* Pb2FeTaO6 (Pmm2), uniaxial [001] strain of +1%: r2SCAN meta-GGA (remark: not the ground state) d_max from Pb to its first coordination shell 3.253 Å
* Pb3O4 (Pbam), P = 9 GPa: HSE06 hybrid DFT d_max from Pb to its first coordination shell 2.717 Å, ΔV/V -14.28 %
* PbNb6S16 (Amm2), P = 2 GPa: r2SCAN meta-GGA d_max from Pb to its first coordination shell 3.194 Å, ΔV/V -4.127 %
* Pb4H6Cl10Si4 (P-1), uniaxial [100] strain of -1.2%: r2SCAN+D3(BJ) d_max from Pb to its first coordination shell 1.777 Å, avg. transverse strain ε_T 0.136 %
* Pb4Zn2Se3Te3 (C2/m), at 3 GPa: r2SCAN meta-GGA d_max from Pb to its first coordination shell 3.284 Å, ΔV/V -9.124 %
* BaZrPbO5 (C2/c), -1% biaxial strain in the (100) plane: HSE06 hybrid DFT d_max from Pb to its first coordination shell 2.042 Å, strain along the (100) plane normal 0.345 %
* TaPb2 (Fddd), +1% uniaxial strain along [010]: r2SCAN meta-GGA d_max from Pb to its first coordination shell 3.744 Å, avg. transverse strain ε_T -0.330 %
* ordered PbZnS1.5Te0.5 (Amm2), P = 3 GPa: HSE06 hybrid DFT d_max from Pb to its first coordination shell 3.198 Å, ΔV/V -6.013 %